| formula | symmetry | system | functional | calculated band gap [eV] |
|---|---|---|---|---|
| Sc4AsTeSeS | P2/m, no. 10 | at the lattice parameters of Sc4SbTeSeS | BEEF-vdW | 0.00 |